Simulation summary

r²SCAN run on cubic SiC (space group F-43m, No. 216), carbon interstitial at the Si-core Lomer edge dislocation, Burgers vector 1/2⟨110⟩, line along ⟨110⟩, glide plane (001), core structure: 5/7 ring, one defect per 12.3 Å of line (remark: the crystal between the cell's cores is strongly sheared) finished: core-centre distance of the minimum-energy site, charge +1 = 0.7 Å, ΔV/V (Voronoi) of its most favorable site in the clean core (q = +1) = 15.2 %